Within PW91, Ge3Sn2SiN8 [Pm] is found to have an electron effective mass of 0.23 mₑ.
Within r²SCAN, the (0 0 1) ordered Ge0.5Si0.5O2 surface [P21] (21.4 Å thick) is found to have a calculated minimum vertical band gap of 3.581 eV.